DFT results

## Si-centred dangling bond with mixed Si₂Ge back-bonding near SiO$_2$ on Si-strained Si$_{0.5}$Ge$_{0.5}$(001), 0.8 Å into the Si0.5Ge0.5 from interface 2, total charge 0, reaction: Si• + HCl → Si-Cl + H
RPBE results
remark: one path at one site in one model; a route with other bond changes is lower; the released atom ends up bonded, not free; more than one step, with one saddle converged; not checked against measurements
forward barrier: 0.30 eV
reverse barrier: 1.25 eV

## regular C-O bond adjacent to the SiO$_2$/4H-SiC(1-100) interface, 0.4 Å into the amorphous SiO2 from interface 1, total charge 0, reaction: C-O + H2 → C-H + H-O
r2SCAN+rVV10 results
remark: one path at one site in one model; may include a change elsewhere in the stack; not checked against measurements
forward barrier: 2.39 eV
reverse barrier: 3.94 eV
reaction energy (final less initial state): -1.56 eV